1. ordered In0.8Al0.2As (Cm, #8), neutral indium vacancy defect (Vac_{In}) (site 1 of 4), 30-atom simulation cell: r²SCAN mean outward relaxation of the nearest neighbours around the defect -0.260 angstrom, greatest distance moved by any host atom 0.311 angstrom
2. ordered Hf0.5Zr0.5N (P4/nmm, #129), neutral antisite zirconium on the hafnium sublattice (Zr_{Hf}), 32-atom simulation cell: GGA-PBEsol mean outward relaxation of the nearest neighbours around the defect 0.032 angstrom, greatest distance moved by any host atom 0.038 angstrom
3. Al2O3 (aluminum(III) oxide) (R-3, #148), neutral oxygen vacancy defect (Vac_{O}), 40-atom simulation cell: GGA-PBEsol mean outward relaxation of the nearest neighbours around the defect -0.032 angstrom, greatest distance moved by any host atom 0.160 angstrom
4. Zn6S5Se (P3m1), neutral S vacancy (site 3 of 5), 36-atom cell: GGA-PBEsol mean outward relaxation of the nearest neighbours around the defect -0.320 angstrom, greatest distance moved by any host atom 0.692 angstrom
5. Hf3TiO8 (C222), neutral Hf vacancy (site 2 of 2), 36-atom cell: GGA-PBE mean outward relaxation of the nearest neighbours around the defect 0.235 angstrom, greatest distance moved by any host atom 0.498 angstrom
6. InGa2As3 (P3m1), neutral In-on-As antisite (next to 3 Ga and 1 In), 24-atom cell: GGA-PBE mean outward relaxation of the nearest neighbours around the defect 0.127 angstrom, greatest distance moved by any host atom 0.135 angstrom
7. Al7Cu (R-3m, #166), neutral copper vacancy defect (Vac_{Cu}), 32-atom simulation cell: GGA-PBE mean outward relaxation of the nearest neighbours around the defect -0.033 angstrom, greatest distance moved by any host atom 0.066 angstrom
8. GeSSeSn (R3m, #160), neutral germanium vacancy defect (Vac_{Ge}), 28-atom simulation cell: GGA-PBEsol mean outward relaxation of the nearest neighbours around the defect 0.119 angstrom, greatest distance moved by any host atom 0.199 angstrom
9. δ-titanium(III) nitride, neutral nitrogen vacancy defect (Vac_{N}), 32-atom simulation cell: GGA-PBEsol mean outward relaxation of the nearest neighbours around the defect 0.090 angstrom, greatest distance moved by any host atom 0.090 angstrom
10. ordered RbBr0.5I0.5 (P4/mmm, #123), neutral antisite bromine on the iodine sublattice (Br_{I}), 32-atom simulation cell: GGA-PBEsol mean outward relaxation of the nearest neighbours around the defect -0.097 angstrom, greatest distance moved by any host atom 0.100 angstrom
11. Na3Ag3O2I2 (P-4m2), neutral Ag vacancy (10-fold site), 30-atom cell: GGA-PBEsol mean outward relaxation of the nearest neighbours around the defect 0.122 angstrom, greatest distance moved by any host atom 0.135 angstrom
12. Zn4S3Se (P3m1), neutral Zn vacancy (site 4 of 4), 32-atom cell: GGA-PBE mean outward relaxation of the nearest neighbours around the defect -0.018 angstrom, greatest distance moved by any host atom 0.099 angstrom
13. CoNiSi4 (P4/mmm, #123), neutral cobalt vacancy defect (Vac_{Co}), 24-atom simulation cell: r²SCAN mean outward relaxation of the nearest neighbours around the defect -0.011 angstrom, greatest distance moved by any host atom 0.221 angstrom
14. ordered Mg0.5Zn0.5O (R3m, #160), neutral antisite magnesium on the zinc sublattice (Mg_{Zn}), 28-atom simulation cell: r²SCAN mean outward relaxation of the nearest neighbours around the defect -0.011 angstrom, greatest distance moved by any host atom 0.013 angstrom
15. AlGaIn2S6 (R3, #146), neutral indium vacancy defect (Vac_{In}) (site 1 of 2), 30-atom simulation cell: GGA-PBEsol mean outward relaxation of the nearest neighbours around the defect -0.145 angstrom, greatest distance moved by any host atom 0.974 angstrom
16. Ta5Ge3 (Fmmm), neutral Ta vacancy (4-fold site), 32-atom cell: GGA-PBE mean outward relaxation of the nearest neighbours around the defect -0.263 angstrom, greatest distance moved by any host atom 0.265 angstrom
17. Ga4In2PSb5 (Pm, #6), neutral antisite phosphorus on the gallium sublattice (P_{Ga}) (site 4 of 4), 24-atom simulation cell: GGA-PBE mean outward relaxation of the nearest neighbours around the defect -0.010 angstrom, greatest distance moved by any host atom 0.093 angstrom
18. CGe3Si4 (P-43m, #215), neutral antisite silicon on the carbon sublattice (Si_{C}), 32-atom simulation cell: GGA-PBE mean outward relaxation of the nearest neighbours around the defect 0.356 angstrom, greatest distance moved by any host atom 0.356 angstrom
19. AuHf2 (I4/mmm, #139), neutral hafnium vacancy defect (Vac_{Hf}), -0.75% biaxial strain in the (001) plane, 27-atom supercell: GGA-PBEsol mean outward relaxation of the nearest neighbours around the defect 0.005 angstrom, greatest distance moved by any host atom 0.123 angstrom
20. L11 PtCu (R-3m), neutral Cu-on-Pt antisite, 32-atom cell: GGA-PBE mean outward relaxation of the nearest neighbours around the defect -0.025 angstrom, greatest distance moved by any host atom 0.027 angstrom
21. ZrO2 (zirconium(IV) oxide) (P4_2/nmc, #137), neutral zirconium vacancy defect (Vac_{Zr}), 24-atom simulation cell: GGA-PBEsol mean outward relaxation of the nearest neighbours around the defect 0.057 angstrom, greatest distance moved by any host atom 0.278 angstrom
22. Hf3S2Se2Si4Zr (Cm, #8), neutral hafnium vacancy defect (Vac_{Hf}) (next to 4 S, 1 Se and 4 Si), 48-atom simulation cell: GGA-PBEsol mean outward relaxation of the nearest neighbours around the defect 0.012 angstrom, greatest distance moved by any host atom 0.055 angstrom
23. ordered Ga0.5Al0.5N (P3m1, #156), neutral nitrogen vacancy defect (Vac_{N}) (site 6 of 6), 48-atom simulation cell: GGA-PBEsol mean outward relaxation of the nearest neighbours around the defect -0.068 angstrom, greatest distance moved by any host atom 0.083 angstrom
24. Au6Cu (R-3m), neutral Cu vacancy, 28-atom cell: GGA-PBE mean outward relaxation of the nearest neighbours around the defect -0.018 angstrom, greatest distance moved by any host atom 0.038 angstrom